Crystal, Space group, Theory, Result
tetragonal AuCu3, "I4/mmm, #139", DFT-r2SCAN, "density of states within about 0.2 eV of the Fermi energy 0.276 states/eV per atom; avg. Fermi velocity v_F 10.81 10⁵ m/s; polarization-averaged intraband plasma energy 8.244 eV; intraband plasma frequency ω_p (E ∥ ab) 8.011 eV; c-axis unscreened plasma energy 8.691 eV; product of resistivity and electron mean free path, averaged over directions 8.091 10⁻¹⁶ Ω m²"
orthorhombic Ti3W3Si4, "Amm2, #38", DFT-PBEsol, density of states within about 0.2 eV of the Fermi energy 0.650 states/eV per atom; polycrystalline shear modulus in the Voigt-Reuss-Hill approximation 126.1 GPa; VRH-averaged elastic modulus E 315.5 GPa; polycrystalline Poisson's ratio ν (Hill average) 0.251; longitudinal wave speed c_L in a polycrystal 6.367 km/s; v_t (polycrystal) 3.671 km/s
Pt3In, Cmmm, r2SCAN+SOC, density of states within about 0.2 eV of the Fermi energy 0.489 states/eV per atom; avg. Fermi velocity v_F 4.406 10⁵ m/s; E − E(Pm-3m) 92.46 meV per atom
trigonal In2Ga2NSb3, "P3m1, #156", DFT-PBEsol, density of states within about 0.2 eV of the Fermi energy 0.196 states/eV per atom; polycrystalline shear modulus in the Voigt-Reuss-Hill approximation 23.61 GPa; VRH-averaged elastic modulus E 61.93 GPa; C11 83.58 GPa; C12 40.51 GPa; C13 33.56 GPa